[one-shot HSE06 on r2SCAN+rVV10 orbitals and geometries] a free-standing (111) film of 5 cation layers cut from polar orthorhombic (Pca21) ZrO2, polar axis c, with 4 × (O added as a peroxide) on each face per 46 Å² cell (remark: this method missed its lab check; the k-mesh can miss a band edge): ionisation energy (from the bulk band edge, polarization's positive face) = 8.10 eV, ionisation energy (from the bulk band edge, polarization's negative face) = 9.32 eV
[r2SCAN on r2SCAN+rVV10 geometries] a-Si3N4 surface at coverages of 4.3 nm⁻² for NH2 and 4.3 nm⁻² for NH, surface Si atom (bonded to 3 N, and to Br of the adsorbate; 1.3 Å below the adsorbate-free surface's top heavy atom) beside reacted HfBr4 (split into Br3Hf (on N) and Br (on Si)), at a coverage of 0.86/nm² (remark: one small patch, and a learned potential made the glass; the surface is metastable, as it has a lower form; other products may be lower): Bader charge of Si (ground state) = 2.99 e, Bader charge of Si (with the core hole, counting its charge) = 2.68 e
[r²SCAN] silicon in place of carbon close to where SiO2 meets the polar surfaces of the 4H polytype of SiC, in 4H-SiC, 1.1 Å from Si-face SiO2/4H-SiC(0001) interface 1, site coordinated by 4 Si (remark: one site in one model; one charge is only metastable; the same calculation in HSE06 missed its lab check): transition level above valence band of 4H-SiC (+2/+1) = -0.67 eV, transition level above valence band of 4H-SiC (+1/0) = -0.08 eV
[r2SCAN-D4//PBE0-D3(BJ)] gas-phase reaction SeHBr → SeH + Br: bond dissociation enthalpy at 298 K = 210.3 kJ/mol
[HSE06 on r2SCAN geometries] amorphous multicomponent oxide with In, Ga and Zn cations in a mole ratio of 1:1:4, O atom (bonded to 1 In and 2 Zn; to 1 In and 3 Zn without the defect; 3.71 Å from the defect) at interstitial H (charge -1; as a hydroxyl; nearest metals Ga at 2.5 Å, In at 2.5 Å, In at 2.6 Å, In at 2.7 Å and Zn at 2.8 Å) (remark: such values missed their lab check; a learned potential made the glass; it may ionize in a larger cell; metals trap two of the electrons, and in HSE06 such forms are almost never as stable as charge +1; includes a lasting rearrangement of the glass): quadrupole coupling C_Q of ¹⁷O = 3.17 MHz
[r2SCAN+rVV10] hydroxylated α-Al2O3(0001) surface with 15.3 bridging OH groups per nm², band of the Si-H stretch of SiH2 bonded to Cl and O (2 modes per cell) at the reacting site after the step O-H* + SiH2Cl2 → O-SiH2Cl* + HCl, 1.4 nm² supercell (remark: such values missed their lab check in r2SCAN+rVV10; the product may have lower forms): harmonic wavenumber of the band's lowest mode = 2214 cm-1, harmonic wavenumber of the band's highest mode = 2243 cm-1, harmonic wavenumber (as seen by a field normal to the surface) = 2241 cm-1, harmonic wavenumber (as seen by a field parallel to the surface) = 2225 cm-1
[r2SCAN on r2SCAN+rVV10 geometries] Pca2_1 HfO2 (100) slab in vacuum (6 cation layers), polar axis c, 1×2 cell, bare, doped with 2 N for O and 1 O vacancy per 51 Å² cell, dopants in the outermost cation layer (remark: the same calculation in r2SCAN+rVV10 missed its lab check; the doped film is only metastable; the doped film is only metastable with the dopants in the middle): segregation energy from the film's middle (negative if favorable) = -0.512 eV per N
[r2SCAN + defect scattering theory] cobalt monosilicide (P213), In at the Co position (remark: not checked against measurements; only the initial slope, as a whole at.% may add far less; may not be converged with the cell's size): residual resistivity in the dilute limit = 1580 μΩ cm per at.%
[B3LYP-D4/C-PCM with no outer waters] SnF(OH)3²⁻ (aq), seesaw-shaped, spin multiplicity 1: O-H bond length of the most positive H = 0.971 Å, zero-point energy = 96.6 kJ/mol, coordination number of Sn = 4
[r2SCAN + T-matrix and Boltzmann transport] diamond (carbon), La substitutional, charge state +1, free-carrier scattering neglected (remark: this method missed its lab check on dopants that give free carriers): lattice thermal conductivity at 300 K (1e17 defects/cm³) = 2300 W/(m K), lattice thermal conductivity at 300 K (1e18 defects/cm³) = 2080 W/(m K), lattice thermal conductivity at 300 K (1e19 defects/cm³) = 1260 W/(m K), lattice thermal conductivity at 300 K (1e20 defects/cm³) = 365 W/(m K)
[rev-vdW-DF2//r2SCAN+rVV10] amorphous HfF4, reaction Hf* + 4 F* + Zn(C2H5)2(g) → Hf vacancy + HfF3(C2H5)(g) + ZnF(C2H5)(g) at a top Hf atom (originally bonded to 6 F), surface unit cell of 1.39 nm² (remark: r2SCAN+rVV10 missed its lab check on which materials etch; one site of one small amorphous model): overall reaction energy per atom removed = 3.23 eV
[r2SCAN+rVV10] bare α-quartz SiO2(0001), closed by siloxane bridges, surface O atom (bonded to 2 Si; 0.1 Å below the surface's top heavy atom; one of 21 alike): shortest bond length O-Si = 1.60 Å, longest bond length O-Si = 1.61 Å